r²SCAN predicts that a Ga atom (bonded to 4 O at 1.83 to 1.85 Å) in low-density amorphous InGaZnO4 (5.53 g/cm³) (non-defective cell, melt-quench realization 4) (remark: such values missed their lab check; a learned potential made the glass) has a ⁷¹Ga NMR quadrupolar coupling parameter C_Q of 8.8 MHz and an electric-field-gradient (EFG) asymmetry η of 0.88.